Calculated properties

cubic CmO<sub>2</sub> [Fm-3m, #225], indium-for-Cm substitution (In<sub>Cm</sub>), substitution level 1/8 by DFT-r2SCAN -> substitution energy E<sub>sub</sub> 5.90 eV
Hf5Ge3 [P63/mcm], Al substituting for Ge, 1 in 12 by DFT-r2SCAN -> substitution energy E<sub>sub</sub> 0.83 eV
tetragonal Hf<sub>2</sub>Ge [I4/mcm, #140], aluminum-for-germanium substitution (Al<sub>Ge</sub>), substitution level 1/8 by rev-vdW-DF2 (remark: doubtful: it includes the strain energy of another functional's geometry) -> substitution energy E<sub>sub</sub> 0.89 eV
antiferrodistortive strontium titanate, fluorine-for-oxygen substitution (F<sub>O</sub>) (6-fold site), substitution level 1/24 by SOGGA (remark: doubtful: it includes the strain energy of another functional's geometry) -> substitution energy E<sub>sub</sub> -0.51 eV